GaAl2N3 in P3m1, #156, temperature: 300 by Boltzmann equation in PET-MAD (on a structure that the potential relaxed and DFT didn't) → mean lattice thermal conductivity at 300 K by the Boltzmann equation in a learned potential 117.4 W/(m K), lattice thermal conductivity in its best direction at 300 K by the Boltzmann equation in a learned potential 147.6 W/(m K), lattice thermal conductivity in its worst direction at 300 K by the Boltzmann equation in a learned potential 57.1 W/(m K), mean lattice thermal conductivity with one isotope of each element at 300 K by the Boltzmann equation in a learned potential 125.3 W/(m K), free path beyond which half of the heat is carried at 300 K by the Boltzmann equation in a learned potential 135.7 nm
BaSrGe2O6 in C2/c, #15, temperature: 300 by Boltzmann equation in PET-OMat, on a structure that the potential relaxed and DFT didn't → mean lattice thermal conductivity at 300 K by the Boltzmann equation in a learned potential 1.41 W/(m K), lattice thermal conductivity in its best direction at 300 K by the Boltzmann equation in a learned potential 1.88 W/(m K), lattice thermal conductivity in its worst direction at 300 K by the Boltzmann equation in a learned potential 1.04 W/(m K), ratio of the best direction's lattice thermal conductivity to the worst's at 300 K by the Boltzmann equation in a learned potential 1.82, mean lattice thermal conductivity with one isotope of each element at 300 K by the Boltzmann equation in a learned potential 1.42 W/(m K), mean width of the phonons, as a share of their frequency, at 300 K by the Boltzmann equation in a learned potential 4.1 %
Sc2GaO3(BO3) in P21/m, temperature: 300 by Boltzmann equation in PET-MAD, on a structure that the potential relaxed and DFT didn't → mean lattice thermal conductivity at 300 K by the Boltzmann equation in a learned potential 10.15 W/(m K), lattice thermal conductivity in its best direction at 300 K by the Boltzmann equation in a learned potential 17.00 W/(m K), lattice thermal conductivity in its worst direction at 300 K by the Boltzmann equation in a learned potential 6.16 W/(m K), ratio of the best direction's lattice thermal conductivity to the worst's at 300 K by the Boltzmann equation in a learned potential 2.76, mean lattice thermal conductivity with one isotope of each element at 300 K by the Boltzmann equation in a learned potential 10.23 W/(m K), mean width of the phonons, as a share of their frequency, at 300 K by the Boltzmann equation in a learned potential 1.1 %
SrGeS2 in P21/m, #11, temperature: 300 by Boltzmann equation in PET-MAD (on a structure that the potential relaxed and DFT didn't) → mean lattice thermal conductivity at 300 K by the Boltzmann equation in a learned potential 3.80 W/(m K), lattice thermal conductivity in its best direction at 300 K by the Boltzmann equation in a learned potential 5.30 W/(m K), lattice thermal conductivity in its worst direction at 300 K by the Boltzmann equation in a learned potential 1.60 W/(m K), ratio of the best direction's lattice thermal conductivity to the worst's at 300 K by the Boltzmann equation in a learned potential 3.23, mean lattice thermal conductivity with one isotope of each element at 300 K by the Boltzmann equation in a learned potential 3.80 W/(m K), mean width of the phonons, as a share of their frequency, at 300 K by the Boltzmann equation in a learned potential 2.2 %